Simulation summary

We ran r²SCAN on Tl5BiTe4 (space group C2/m) and found that its heat of formation is -0.3 eV atom⁻¹.

We ran r2SCAN+SOC on rhombohedral CsLuTe2 (space group R-3m) (remark: doubtful: it includes the strain energy of another functional's geometry) and found that its heat of formation is -1.6 eV atom⁻¹.

When orthorhombic S3SnTeW (space group Imm2) is calculated with vdW-DF2 (remark: doubtful: it includes the strain energy of another functional's geometry), the heat of formation is -0.4 eV atom⁻¹.

We ran PET-OMAD-S (machine-learned potential) on tetragonal Cl4Cu3Li (space group I-42m) and found that its heat of formation is -0.8 eV atom⁻¹.

When trigonal Pt7Zn2 (space group P-31m) is calculated with SOGGA11, the heat of formation is -0.3 eV atom⁻¹.

We ran HSE06 on CaMg3Cu3 (space group P63/m) (remark: doubtful: it includes the strain energy of another functional's geometry) and found that its heat of formation is -0.1 eV atom⁻¹.

We ran HSE06 on hexagonal Mn3NiTa2 (space group P63/mmc) (remark: doubtful: a missing or small moment may come from starting with too little spin, or none) and found that its heat of formation is 0.7 eV atom⁻¹.

We ran PBEsol on tetragonal MnSi2VY (space group I-4m2) (remark: doubtful) and found that its heat of formation is -0.6 eV atom⁻¹.